Computed values

Calculations on trigonal Li₆Ca₁₄P₆SI₁₄ (space group P3̄) with r2SCAN yield a density of 3.59 g/cm³, an energy above competing phases of 6 meV/atom and a cohesive energy of 3.56 eV/atom.

With r²SCAN+rVV10, we obtain for Ge2TaSe4 (space group P3m1) a density of 6.78 g/cm³, an energy above competing phases of 20 meV/atom, a cohesive energy of 4.42 eV/atom and a states at Fermi level of 0.14 per eV per atom.

With r2SCAN, we obtain for monoclinic AlRhZrO₅ (space group Cc) a density of 5.75 g/cm³, an energy above competing phases of 118 meV/atom and a cohesive energy of 6.23 eV/atom.

Calculations on GaCrGeS5 (space group P2/c) with r²SCAN+rVV10 yield a density of 3.56 g/cm³, an energy above competing phases of 29 meV/atom and a cohesive energy of 3.99 eV/atom.

With r²SCAN+rVV10, we obtain for trigonal AlSnTaO₆ (space group P321) a density of 7.32 g/cm³, an energy above competing phases of 73 meV/atom and a cohesive energy of 6.38 eV/atom.

Calculations on orthorhombic CuTi₂MoO₆ (space group Pmma) with r²SCAN+U yield a density of 4.88 g/cm³, an energy above competing phases of 109 meV/atom and a states at Fermi level of 0.08 per eV per atom.

Calculations on GeAs2S5 (space group P-1) with r²SCAN+rVV10 yield a density of 3.28 g/cm³, an energy above competing phases of 11 meV/atom and a cohesive energy of 3.44 eV/atom.

With r²SCAN+U, we obtain for orthorhombic AgV₂O₅ (space group Pmmn) a density of 4.85 g/cm³ and an energy above competing phases of 11 meV/atom.

Calculations on ZrFe5Ge (space group Pmn21) with r2SCAN yield a density of 7.48 g/cm³, an energy above competing phases of 184 meV/atom, a cohesive energy of 4.78 eV/atom and a states at Fermi level of 0.64 per eV per atom.

With r2SCAN, we obtain for trigonal WMo₂N₃ (space group P3m1) a density of 11.49 g/cm³, an energy above competing phases of 62 meV/atom, a cohesive energy of 6.07 eV/atom and a states at Fermi level of 0.34 per eV per atom.

With r²SCAN+rVV10, we obtain for monoclinic YRhSe₃ (space group C2/m) (treated as non-magnetic) a density of 6.49 g/cm³ and a cohesive energy of 4.95 eV/atom.

Calculations on monoclinic SiSe₃ (space group Cc) with r²SCAN+rVV10 yield a density of 4.16 g/cm³, an energy above competing phases of 61 meV/atom and a cohesive energy of 3.55 eV/atom.

With r2SCAN, we obtain for orthorhombic Ca₃LaMnBi₅ (space group Pmm2) a density of 6.99 g/cm³, an energy above competing phases of 69 meV/atom, a cohesive energy of 3.26 eV/atom and a states at Fermi level of 0.35 per eV per atom.

With r²SCAN+rVV10, we obtain for monoclinic Ag₂BiXeF₁₁ (space group C2/c) a density of 5.42 g/cm³, an energy above competing phases of 33 meV/atom and a cohesive energy of 2.72 eV/atom.

Calculations on rhombohedral La₃Hf₄N₃ (space group R3) with r2SCAN yield a density of 9.94 g/cm³, an energy above competing phases of 303 meV/atom, a cohesive energy of 6.05 eV/atom and a states at Fermi level of 0.49 per eV per atom.

Calculations on BiBeRuO5 (space group P-1) with r2SCAN yield a density of 7.30 g/cm³, an energy above competing phases of 48 meV/atom and a cohesive energy of 4.92 eV/atom.